{"compound": "ZnPt₆Ca₂B", "space_group": "R3̄m", "method": "r²SCAN", "states at the Fermi level [per eV per atom]": 0.32}